AlAs2Ga2InSb2 [Pm]
functional: DFT-PBEsol
Sb–neighbour distance averaged over the 4 closest atoms: 2.648 Å

HfNbB4 [Immm]
functional: SevenNet-l3i5 (machine-learned potential)
enthalpy of mixing ΔH_mix from the P6/mmm end members HfB2 and NbB2: -19.54 meV atom⁻¹